Computed values

Crystal & Symmetry & System & Theory & Remark & Result \\
\hline
Sc2TiGa9 & P4/mmm & neutral Ga vacancy (site 1 of 4), 24-atom cell & HISS & - & D(E) averaged from about 0.4 eV below to about 0.4 eV above EF 0.285 states/eV per atom \\
Ta₇Nb₅Cr₄ & No. 215 & - & LAK & - & D(E) averaged from about 0.4 eV below to about 0.4 eV above EF 1.204 states/eV per atom \\
HfTi4NbN6 & Pm & neutral B interstitial, 24-atom cell & rev-vdW-DF2 & - & D(E) averaged from about 0.4 eV below to about 0.4 eV above EF 0.403 states/eV per atom \\
Ta₃NbMoS₁₀ & No. 8 & substitutional phosphorus impurity at the sulfur site (site 7 of 10), on 1 of 30 sublattice sites & r2SCAN+SOC & doubtful: the average over energy may be far from the value at the Fermi level itself, and can even change the other way & D(E) averaged from about 0.4 eV below to about 0.4 eV above EF 0.506 states/eV per atom \\
Ba₃Ir₄Ge₁₆ & No. 69 & neutral missing germanium atom (site 4 of 4), 46-site supercell & optPBE-vdW & - & D(E) averaged from about 0.4 eV below to about 0.4 eV above EF 0.435 states/eV per atom \\
Pd₃S₄ & No. 227 & - & HISS & - & D(E) averaged from about 0.4 eV below to about 0.4 eV above EF 0.159 states/eV per atom \\
MgLa2Ni3Sb4 & P-4m2 & neutral Ni-on-Sb antisite (site 3 of 3), 30-atom cell & DFT-HSE06 & - & D(E) averaged from about 0.4 eV below to about 0.4 eV above EF 0.299 states/eV per atom \\
Ti₄IrRh & No. 123 & - & DFT-r2SCAN & - & D(E) averaged from about 0.4 eV below to about 0.4 eV above EF 0.516 states/eV per atom \\
UAgCu₄ & No. 216 & substitutional tantalum impurity at the uranium site, on 1 of 4 sublattice sites & DFT-r2SCAN & not the ground state; doubtful: the cells may be in different spin or electronic states, so their differences needn't come from the stated change & D(E) averaged from about 0.4 eV below to about 0.4 eV above EF 0.680 states/eV per atom; spin polarization around the Fermi energy 37.87 %; M_tot per cell 6.78 Bohr magnetons; largest local magnetic moment (spin contribution) 2.080 Bohr magnetons \\
ZrCo₄Au & No. 216 & neutral missing gold atom, 24-site supercell & DFT-PBEsol & - & D(E) averaged from about 0.4 eV below to about 0.4 eV above EF 1.274 states/eV per atom; spin polarization around the Fermi energy -63.24 %; largest local magnetic moment (spin contribution) 1.412 Bohr magnetons \\
hexagonal Pt₂Si & - & substitutional nickel impurity at the platinum site (11-fold site), x_Ni = 16.7% & r2SCAN+SOC & - & D(E) averaged from about 0.4 eV below to about 0.4 eV above EF 0.274 states/eV per atom \\
Ba₂SrPt₇B₂ & No. 12 & - & r2SCAN+rVV10 & - & D(E) averaged from about 0.4 eV below to about 0.4 eV above EF 0.233 states/eV per atom \\
Y2FeIr4P3 & P-4m2 & - & DFT-PBEsol & - & D(E) averaged from about 0.4 eV below to about 0.4 eV above EF 0.382 states/eV per atom; spin polarization around the Fermi energy 7.87 %; largest local magnetic moment (spin contribution) 2.242 Bohr magnetons \\
Ru₂Si & No. 62 & substitutional palladium impurity at the ruthenium site (site 2 of 2), on 1 of 16 sublattice sites & DFT (LDA) & - & D(E) averaged from about 0.4 eV below to about 0.4 eV above EF 0.781 states/eV per atom \\
Ge₇SiC₄ & No. 156 & neutral missing germanium atom (site 2 of 7), 36-site supercell & GFN1-xTB (tight binding) & - & D(E) averaged from about 0.4 eV below to about 0.4 eV above EF 0.117 states/eV per atom \\
VPt3 & Pm-3m & Ge substituting for V, 1 in 8 & mBEEF & - & D(E) averaged from about 0.4 eV below to about 0.4 eV above EF 0.796 states/eV per atom; spin polarization around the Fermi energy 51.39 %; largest local magnetic moment (spin contribution) 1.878 Bohr magnetons \\
ScZrAl & No. 107 & substitutional hafnium impurity at the zirconium site, on 1 of 9 sublattice sites & HSE12s & - & D(E) averaged from about 0.4 eV below to about 0.4 eV above EF 0.584 states/eV per atom \\
Ba₂Pd₄AuSn₃ & No. 21 & substitutional aluminum impurity at the tin site (5-fold site), on 1 of 9 sublattice sites & DFT-PBEsol & - & D(E) averaged from about 0.4 eV below to about 0.4 eV above EF 0.533 states/eV per atom \\
Hf₂ZrTiN₂ & No. 38 & neutral missing hafnium atom, 24-site supercell & DFT-r2SCAN & - & D(E) averaged from about 0.4 eV below to about 0.4 eV above EF 0.529 states/eV per atom \\
Co₅Se₈ & No. 119 & neutral selenium self-interstitial, 26-site supercell & DFT (LDA) & - & D(E) averaged from about 0.4 eV below to about 0.4 eV above EF 0.649 states/eV per atom \\
Sc2PtSn & P21/m & - & DFT-r2SCAN & doubtful: the average over energy may be far from the value at the Fermi level itself, and can even change the other way & D(E) averaged from about 0.4 eV below to about 0.4 eV above EF 0.361 states/eV per atom \\
BaAg₃In₄ & No. 123 & neutral missing indium atom, 32-site supercell & r2SCAN+SOC & - & D(E) averaged from about 0.4 eV below to about 0.4 eV above EF 0.431 states/eV per atom \\
Zr2Ti3Si4 & P21/c & - & vdW-DF-C09 & - & D(E) averaged from about 0.4 eV below to about 0.4 eV above EF 0.624 states/eV per atom \\
NbMoCo₈Al₂ & No. 156 & - & DFT-r2SCAN & - & D(E) averaged from about 0.4 eV below to about 0.4 eV above EF 0.946 states/eV per atom; spin polarization around the Fermi energy -39.52 %; largest local magnetic moment (spin contribution) 1.853 Bohr magnetons \\